{"formula": "GdRhSi2Tc", "sg": "I-4m2, tetragonal", "xc": "r2SCAN", "color coordinate L*": 75, "a* (CIELAB colour)": 2, "b*": 5, "C*_ab": 6}
{"formula": "HfSnTi2", "sg": "P4/mmm, tetragonal", "xc": "r2SCAN", "color coordinate L*": 76, "a* (CIELAB colour)": 3, "b*": 4, "C*_ab": 5}
{"formula": "Zr5Si2Te", "sg": "I4/mcm", "xc": "r2SCAN", "color coordinate L*": 74, "a* (CIELAB colour)": 2, "b*": 2, "C*_ab": 3}
{"formula": "Bi3In2Sn2", "sg": "Cmmm, orthorhombic", "xc": "r2SCAN+rVV10", "color coordinate L*": 94, "a* (CIELAB colour)": 0.00, "b*": 1, "C*_ab": 1}
{"formula": "SrAu11Sn", "sg": "C2/m", "xc": "r2SCAN", "color coordinate L*": 85, "a* (CIELAB colour)": 0.00, "b*": 12, "C*_ab": 12}
{"formula": "AlInPt2", "sg": "Pmmm, orthorhombic", "xc": "r2SCAN", "color coordinate L*": 80, "a* (CIELAB colour)": -2, "b*": 3, "C*_ab": 4}
{"formula": "ErRhGa", "sg": "Pnma", "xc": "r2SCAN", "color coordinate L*": 78, "a* (CIELAB colour)": 2, "b*": 2, "C*_ab": 3}
{"formula": "AlAuCaGa", "sg": "C2/m, monoclinic", "xc": "r2SCAN", "color coordinate L*": 79, "a* (CIELAB colour)": 2, "b*": -1, "C*_ab": 2}
{"formula": "BBaIr", "sg": "Cmce, orthorhombic", "xc": "r2SCAN", "color coordinate L*": 72, "a* (CIELAB colour)": -1, "b*": 0.00, "C*_ab": 1}
{"formula": "Ca4Ag3Ga", "sg": "P4/mmm", "xc": "r2SCAN", "color coordinate L*": 82, "a* (CIELAB colour)": 2, "b*": 13, "C*_ab": 13}
{"formula": "ScPd2Sn2", "sg": "Pmmn", "xc": "r2SCAN", "color coordinate L*": 77, "a* (CIELAB colour)": 0.00, "b*": 2, "C*_ab": 2}
{"formula": "AsBi2Sc2Sr2", "sg": "I4/mmm, tetragonal", "xc": "r2SCAN+rVV10", "color coordinate L*": 69, "a* (CIELAB colour)": 0.00, "b*": -5, "C*_ab": 5}
{"formula": "MnSi4V", "sg": "C2/m, monoclinic", "xc": "r2SCAN", "color coordinate L*": 73, "a* (CIELAB colour)": -1, "b*": -2, "C*_ab": 2}
{"formula": "HfNi3", "sg": "P63/mmc, hexagonal", "xc": "r2SCAN", "color coordinate L*": 81, "a* (CIELAB colour)": 2, "b*": -1, "C*_ab": 2}
{"formula": "Ag3Ga3Y", "sg": "P21/m, monoclinic", "xc": "r2SCAN", "color coordinate L*": 84, "a* (CIELAB colour)": -1, "b*": 0.00, "C*_ab": 1}
{"formula": "Ga2GeNb5", "sg": "I4/mcm, tetragonal", "xc": "r2SCAN", "color coordinate L*": 78, "a* (CIELAB colour)": 0.00, "b*": 1, "C*_ab": 1}